At the r2SCAN level, fcc scandium dihydride shows a density of states within about 0.2 eV of the Fermi level of 0.224 states/eV per atom and a mean Fermi velocity of 5.919 10⁵ m/s.

At the MS2 level, Ru2CoNiAl4 [R-3m, #166] shows a density of states within about 0.2 eV of the Fermi level of 0.194 states/eV per atom.

At the PBE level, Co3Sn2Se2 [R-3m, #166] (at the lattice parameters of Co3Sn2S2) shows a density of states within about 0.2 eV of the Fermi level of 0.520 states/eV per atom, a spin polarisation near the Fermi level of 22.41 % and a largest spin moment on one atom of 0.256 μB.

At the AM05 level, ScHfRu2 [P4/mmm, #123] shows a density of states within about 0.2 eV of the Fermi level of 0.430 states/eV per atom and a mean Fermi velocity of 6.324 10⁵ m/s.

According to PBE, Fe3Co2Ni [P4/mmm] (+1% uniaxial strain along [001]) (remark: doubtful: the average over energy may be far from the value at the Fermi level itself, and can even change the other way) has a density of states within about 0.2 eV of the Fermi level of 1.010 states/eV per atom and a spin polarisation near the Fermi level of -73.69 %.

At the PBEsol+SOC level, a two-dimensional structure of MoReS3Se shows a density of states within about 0.2 eV of the Fermi level of 0.542 states/eV per atom.

At the rSCAN level, ZrNiGe2 [Pmn21] (+2% biaxial strain in the (010) plane) shows a density of states within about 0.2 eV of the Fermi level of 0.417 states/eV per atom, an energy relative to the unstrained cell of 7.670 meV/atom and a mean in-plane stress, positive in tension of 3.693 GPa.

According to PBEsol, YbAu2In [Fm-3m, #225] (ε_biax = +1.5% in the (111) plane, all other strains zero) has a density of states within about 0.2 eV of the Fermi level of 0.375 states/eV per atom, a mean Fermi velocity of 9.890 10⁵ m/s, an energy relative to the unstrained cell of 5.271 meV/atom and a mean in-plane stress, positive in tension of 2.732 GPa.